First-principles data

Q: What does LDA give for Sn3GeSe4 in Cmc21 (remark: doubtful: it includes the strain energy of another functional's geometry)?
A: The SnSe–GeSe mixing energy (Pnma endmembers as reference) is 3.824 meV atom⁻¹.

Q: What does HSE06 give for K2Te3 (potassium tritelluride) in Pnma?
A: The calculated width of the largest electronic gap close to E_F is 1.298 eV and the calculated energy gap between occupied and unoccupied states is 1.298 eV.

Q: What does LDA give for a substitutional Ga impurity at the Al site (site 4 of 4) in Mo3Al8 in C2/m (1 in every 24 substituted) (remark: doubtful: it includes the strain energy of another functional's geometry)?
A: The substitution energy is 0.15 eV.

Q: What does PET-OMat-S (machine-learned potential) give for In2Ga2N3As in Cm?
A: The min. optical phonon freq. at Γ (imag. as negative) is 61.64 cm-1.

Q: What does vdW-DF give for neutral antisite Mn on the Mg sublattice in a sheet of Mg2MnCl6 (supercell of 27 atoms)?
A: The EA is 4.47 eV.

Task: estimate the HSEsol result for a (100) slab of Pt2Ni8Ga in C2/m (film 12.3 angstroms in thickness).
Answer: calculated electronic band gap 0.00 eV

Task: estimate the PBEsol result for a neutral B interstitial in Ba3Au2In7 in C2/m (36-atom cell).
Answer: density of states within about 0.4 eV of the Fermi energy 0.462 states/eV per atom

Task: estimate the HSE06 result for the (110) surface of RuPt5 in P4/mmm (7.7 Å film).
Answer: work function Φ 5.60 eV

Q: What does LDA give for a (110) slab of Zr2Co3Si4 in Cmce (film 7.2 angstroms in thickness)?
A: The work function Φ is 4.62 eV.

Task: estimate the r2SCAN result for Zr substituting for Nb in TiNbCo4Al2 in P-4m2 (1 in 4).
Answer: a-axis lattice constant 3.545 Å, unit-cell parameter c 8.086 Å, average distance from the impurity site to the 12 nearest atoms 2.681 Å and volume change per atom 0.869 %

Q: What does r2SCAN give for Hf substituting for Sc (site 1 of 2) in CaSc4Se5 in C2/m (1 in 12)?
A: The a-axis lattice constant is 13.04 Å, the length of lattice vector b is 3.910 Å, the unit-cell parameter c is 9.585 Å, the average distance from the impurity site to the 6 nearest atoms is 2.756 Å and the volume change per atom is -0.270 %.

Q: What does PBEsol give for a (11-20) slab of ScZrSnC in P63mc (film 8.3 angstroms in thickness)?
A: The work function Φ is 3.32 eV.

Q: What does r2SCAN give for N substituting for C in YAlCO in P63mc (1 in 8)?
A: The a-axis lattice constant is 3.416 Å, the unit-cell parameter c is 10.51 Å, the average distance from the impurity site to the 3 nearest atoms is 2.119 Å and the volume change per atom is -0.752 %.

Task: estimate the r²SCAN+SOC result for Sc5Ir6Sn in C2/m.
Answer: density of states within about 0.4 eV of the Fermi energy 0.300 states/eV per atom

Task: estimate the r²SCAN+D3(BJ) result for a neutral missing O atom in scheelite-type scandium vanadate in I41/a (supercell of 24 atoms).
Answer: total magnetization of the cell 2 μB and maximum spin magnetic moment on a single atom 0.806 μB

Task: estimate the SevenNet-l3i5 (machine-learned potential) result for BaSnS3 in Pm-3m.
Answer: V/N 26.5 Å^3/atom